DFT results

formula, space group, case, functional, remark, phonon MFP Λ at κ_cum/κL = 50% [nm]
rhombohedral indium gallium zinc oxide, "R3m, No. 160", "vanadium incorporated on the zinc sublattice, ordered model, q = +3, n_def = 1×10²⁰ cm⁻³, T = 300 K, BTE-RTA without phonon-carrier scattering", r²SCAN + T-matrix and Boltzmann transport, "this method missed its lab check on dopants that give free carriers; the defect's scattering is probably a little low; the real, disordered material conducts heat much less well", 250